Computed values

trigonal Se (P3121), +4.5% biaxial strain in the (0001) plane
functional: r²SCAN+rVV10
elastic strain energy: 5.448 meV atom⁻¹
average in-plane normal stress (+ tensile, − compressive): 0.757 GPa

vacancy-ordered double perovskite Rb2SnBr6 (Fm-3m), +2.25% biaxial strain in the (001) plane, other dimensions held
functional: PET-MAD-S 1.6 (machine-learned potential)
elastic strain energy: 2.707 meV atom⁻¹
average in-plane normal stress (+ tensile, − compressive): 0.523 GPa

SbS2 (C2/m), -0.5% (001) biaxial strain
functional: r²SCAN+rVV10+SOC
elastic strain energy: 0.359 meV atom⁻¹
average in-plane normal stress (+ tensile, − compressive): -0.493 GPa

HgIn4Sb4S (R3m), [1-100] axis strained uniaxially by +2%
functional: GGA-PBEsol
elastic strain energy: 1.881 meV atom⁻¹
uniaxial stress (+ tensile, − compressive): 0.953 GPa

cuprite cuprous oxide, applied [110]–[001] shear of +3%
functional: SOGGA
elastic strain energy: 0.114 meV atom⁻¹
shear stress: 0.081 GPa

ZnCd2Se3 (P3m1), [0001] axis strained uniaxially by -1%
functional: PBEsol+U
elastic strain energy: 0.596 meV atom⁻¹
uniaxial stress (+ tensile, − compressive): -0.720 GPa

Ge3Si11 (R3m), [1-100] axis strained uniaxially by +0.8%
functional: GFN1-xTB (tight binding)
elastic strain energy: 0.515 meV atom⁻¹
uniaxial stress (+ tensile, − compressive): 0.928 GPa

KLaTi2O6 (C2/m), +1% uniaxial strain along [010]
functional: GGA-PBEsol
elastic strain energy: 0.773 meV atom⁻¹
uniaxial stress (+ tensile, − compressive): 1.481 GPa

Pb3CdS2Se2 (R3m), -3% uniaxial strain along [11-20]
functional: PET-OMAD-S (machine-learned potential)
elastic strain energy: 3.371 meV atom⁻¹
uniaxial stress (+ tensile, − compressive): -1.446 GPa

SnGeSTe (R3m), +1.6% (0001) biaxial strain
functional: MACE-MPA-0 (machine-learned potential)
elastic strain energy: 2.462 meV atom⁻¹
average in-plane normal stress (+ tensile, − compressive): 0.884 GPa

SnZrCl6 (R-3), [0001] axis strained uniaxially by +1.6%
functional: r²SCAN
elastic strain energy: 0.505 meV atom⁻¹
uniaxial stress (+ tensile, − compressive): 0.364 GPa

PtNi3 (R-3m), applied [1-100]–[0001] shear of +1.5%
functional: PET-OMat-S (machine-learned potential)
elastic strain energy: 0.705 meV atom⁻¹
shear stress: 1.256 GPa

Cd3Se2Te (P3m1), -1.5% (0001) biaxial strain
functional: SevenNet-0 (machine-learned potential)
elastic strain energy: 2.634 meV atom⁻¹
average in-plane normal stress (+ tensile, − compressive): -0.894 GPa

Rb2I2BrCl (Cm), +2.25% shear strain between [001] and [010]
functional: GGA-PBEsol
elastic strain energy: 0.563 meV atom⁻¹
shear stress: 0.192 GPa

Au4Ag2ZnCd (I4/mmm), uniaxial strain ∥ [110]: +3%, transverse dimensions constant
functional: PET-MAD-S 1.6 (machine-learned potential)
elastic strain energy: 5.086 meV atom⁻¹
uniaxial stress (+ tensile, − compressive): 2.969 GPa

GeSi2 (Imma), -2% biaxial strain in the (001) plane
functional: LDA
elastic strain energy: 8.733 meV atom⁻¹
average in-plane normal stress (+ tensile, − compressive): -3.475 GPa